- IrCo7 (space group #225): r²SCAN formation energy -0.02 eV/atom
- PtNb2S6 (space group #2), P-1 order: PET-OMAD-S (machine-learned potential) (remark: doubtful: it includes the strain energy of another functional's geometry) formation energy -0.82 eV/atom
- ZrPd5Ga (space group P4/mmm): PET-OMat-S (machine-learned potential) formation energy -0.72 eV/atom
- CsCl-type CoFe: PET-OMat-S (machine-learned potential) formation energy -0.06 eV/atom
- In2Ga3P5 (space group Imm2): MACE-MPA-0 (machine-learned potential) formation energy -0.33 eV/atom
- ordered ZnS0.2Te0.8 (space group #44): r²SCAN formation energy -0.62 eV/atom
- GaAl4P4As (space group R3m): r²SCAN formation energy -0.67 eV/atom
- CoNi3Al4 (space group #123): PBEsol formation energy -0.65 eV/atom